Simulation summary

Ba5F2N4Ta (Cm), P at the N position (4-fold site), substituted fraction x = 1/12 by r²SCAN+rVV10+SOC -> density of states within about 0.4 eV of the Fermi level 0.239 states/eV per atom
Ti5Cu3 (P4/mmm) by DFT (PBEsol) -> density of states within about 0.4 eV of the Fermi level 0.916 states/eV per atom